With HSE, we obtain for Ag2HgI2S [#36] a calculated VBM–CBM gap of 2.34 eV.
With LDA, we obtain for the AgAuIn4 (101) surface [#123] (t_film = 3.8 Å) (remark: doubtful: it includes the strain energy of another functional's geometry) a surface energy γ of 0.66 J/m^2.
Calculations on the Au3Pt (110) surface [#123] (t_film = 8.1 Å) with WC (remark: doubtful: it includes the strain energy of another functional's geometry) yield a surface energy γ of 1.43 J/m^2.
Calculations on the AlCuLu (10-10) surface [#189] (t_film = 6.0 Å) with BEEF-vdW (remark: doubtful: it includes the strain energy of another functional's geometry) yield a surface energy γ of 1.58 J/m^2.
Calculations on NiAs-type titanium monoselenide with HSE yield a calculated VBM–CBM gap of 0.00 eV.
Calculations on the Cu4Ni4Pt (100) surface [#139] (t_film = 15.2 Å) with HSE (remark: doubtful) yield a work function of 4.17 eV.
Calculations on the (100) surface of Y2PdGe [P21/m] (10.8 Å film) with r²SCAN yield a mean nearest-neighbour distance of 2.850 Å, a distance between the top and bottom atomic planes of the slab of 8.425 Å and a shortest interatomic distance of 2.722 Å.
Calculations on a vanadium substitutional in silicon-III (1/64 substitution) with LDA (remark: doubtful: the moment doesn't fit the electron count, so bands are partly filled on this k-mesh) yield a net magnetic moment of the simulation cell (spin only) of 1.75 Bohr magnetons and a largest local magnetic moment (spin contribution) of 1.541 Bohr magnetons.
Calculations on Cd6SSeTe4 [#156] with r²SCAN yield a cell parameter a of 4.510 Å and a c-axis lattice parameter of 22.09 Å.
With HLE17, we obtain for Pd incorporated on the Al sublattice (next to 8 Al and 4 Ti) in Al2Ti [#141] (1/16 substitution) an electronic density of states near the Fermi level (within about 0.4 eV) of 0.517 states/eV per atom.
Calculations on the BaGe2Ru2 (100) surface [#70] (t_film = 6.3 Å) with HSE yield a work function of 3.80 eV.
With r²SCAN, we obtain for the (111) surface of Ni6In2N [Fm-3m] (4.3 Å film) a mean nearest-neighbour distance of 2.076 Å, a distance between the top and bottom atomic planes of the slab of 2.953 Å and a shortest interatomic distance of 1.891 Å.